Simulation summary

SrAgNiF6 [P21/c] by r²SCAN+U → shear modulus 21.3 GPa, Young's modulus 57.8 GPa, Poisson ratio 0.36, density 4.93 g/cm³, hydrostatic bulk modulus 67.4 GPa, universal anisotropy index 1.3
CaIn2F8 [C2/m] by r2SCAN → mean Bader charge (Ca) 1.75 e, mean Bader charge (In) 2.23 e, mean Bader charge (F) -0.78 e
MgCo(OH)2Cl2 [P3m1] by r²SCAN+U+rVV10 → net moment 0.4 μB per atom
h-TmFeO3 by r²SCAN+U → mean electron mass 6.60 electron masses